monoclinic Mo<sub>2</sub>AlLaO<sub>6</sub> [C2/m] by DFT-r2SCAN -> formation energy -2.62 eV per atom
hexagonal AuKTe [P6<sub>3</sub>/mmc] by HSEsol -> magnetic moment 0.00 μB per atom